HSE gives the (001) surface of Ag2 Al1 (C2/c, No. 15) (11.5 Å thick layer) a density of states within about 0.2 eV of the Fermi level of 0.250 states/eV per atom.

r2SCAN+D3(BJ)-ATM predicts that the (001) surface of Ti2TaNb8 (C2/m) (12.3 Å film) has a density of states within about 0.2 eV of the Fermi level of 1.391 states/eV per atom.

GGA-PBEsol predicts that Al1 Cu1 Fe1 Ti1 (F4̄3m, No. 216) has a density of states within about 0.2 eV of the Fermi level of 0.784 states/eV per atom, a mean Fermi velocity of 3.233 10⁵ m/s, a shear modulus (Hill average) of 68.45 GPa, a Young's modulus (Hill average) of 181.6 GPa, an elastic constant C11 of 224.4 GPa and an elastic constant C12 of 150.0 GPa.

DFT-LDA predicts that the (11-20) surface of Ni2Ga2Al (P-3m1) (4.0 Å film) has a density of states within about 0.2 eV of the Fermi level of 0.674 states/eV per atom.

GGA-PBEsol predicts that the (100) surface of Pt7 Rh3 (C2/m, No. 12) (13.7 Å thick layer) has a density of states within about 0.2 eV of the Fermi level of 1.867 states/eV per atom.

r²SCAN gives the (112̄0) surface of Ba1 Ge1 Pd2 (P6₃/mmc, No. 194) (8.8 Å thick layer) (remark: doubtful) a density of states within about 0.2 eV of the Fermi level of 0.814 states/eV per atom.

MGGAC gives the (100) surface of Al8 Mo3 (C2/m, No. 12) (4.5 Å thick layer) a density of states within about 0.2 eV of the Fermi level of 0.496 states/eV per atom.

r²SCAN gives La1 Mg2 Pd1 (Cmcm, No. 63) a density of states within about 0.2 eV of the Fermi level of 0.543 states/eV per atom.

GGA-PBEsol predicts that the (100) surface of Cr3 Rh4 (I4/mmm, No. 139) (3.9 Å thick layer) has a density of states within about 0.2 eV of the Fermi level of 1.549 states/eV per atom.

AM05 predicts that the (001) surface of FeAlGe (P4/nmm) (5.5 Å film) has a density of states within about 0.2 eV of the Fermi level of 0.844 states/eV per atom.

HSE gives Ag2 In2 Sn1 (P4/mbm, No. 127) (remark: doubtful) a density of states within about 0.2 eV of the Fermi level of 0.377 states/eV per atom.

GGA-PBEsol predicts that the (100) surface of Ti2VO6 (Pnnm) (7.0 Å film) has a density of states within about 0.2 eV of the Fermi level of 0.432 states/eV per atom, a spin polarisation near the Fermi level of 73.70 % and a largest spin moment on one atom of 0.997 μB.

HSE gives the (110) surface of Zr4Co (Ibam) (10.9 Å film) a density of states within about 0.2 eV of the Fermi level of 0.692 states/eV per atom.

HSE03 predicts that the (100) surface of Ag1 Si2 Sr1 Zn1 (I4̄m2, No. 119) (8.5 Å thick layer) has a density of states within about 0.2 eV of the Fermi level of 0.316 states/eV per atom.

r²SCAN predicts that the (110) surface of VRhSb (F-43m) (8.5 Å film) has a density of states within about 0.2 eV of the Fermi level of 0.356 states/eV per atom, a spin polarisation near the Fermi level of 41.70 % and a largest spin moment on one atom of 2.114 μB.

r²SCAN predicts that the (100) surface of Ni1 Sc1 Si3 (Cmmm, No. 65) (7.6 Å thick layer) has a density of states within about 0.2 eV of the Fermi level of 0.442 states/eV per atom.

HSE gives the (001) surface of Co4 Fe1 Ni7 (P1̄, No. 2) (6.0 Å thick layer) a density of states within about 0.2 eV of the Fermi level of 0.267 states/eV per atom, a spin polarisation near the Fermi level of -4.45 % and a largest spin moment on one atom of 3.330 μB.

HSE gives the (001) surface of Ba1 In2 Ir1 (Cmcm, No. 63) (4.0 Å thick layer) a density of states within about 0.2 eV of the Fermi level of 0.712 states/eV per atom.

GGA-PBEsol predicts that Al3 Sc5 (I4/mmm, No. 139) has a density of states within about 0.2 eV of the Fermi level of 1.047 states/eV per atom, a shear modulus (Hill average) of 41.71 GPa, a Young's modulus (Hill average) of 105.0 GPa, an elastic constant C11 of 118.2 GPa, an elastic constant C12 of 36.00 GPa and an elastic constant C13 of 63.53 GPa.

HSE gives the (0001) surface of hcp elemental tin (P6₃/mmc, No. 194) (10.6 Å thick layer) a density of states within about 0.2 eV of the Fermi level of 0.580 states/eV per atom.

r²SCAN predicts that the (311) surface of Ba1 Bi3 (Pm3̄m, No. 221) (4.6 Å thick layer) has a density of states within about 0.2 eV of the Fermi level of 0.514 states/eV per atom.

DFT-LDA predicts that the (010) surface of C1 S2 Se3 Y6 (C2/m, No. 12) (5.8 Å thick layer) has a density of states within about 0.2 eV of the Fermi level of 0.722 states/eV per atom.

rev-vdW-DF2 predicts that ordered Hf₀.₂₅Zr₀.₅Ti₀.₂₅N (P3m1, No. 156) has a density of states within about 0.2 eV of the Fermi level of 0.288 states/eV per atom.

mTASK predicts that nickel monotelluride (R3m, No. 160) has a density of states within about 0.2 eV of the Fermi level of 0.494 states/eV per atom.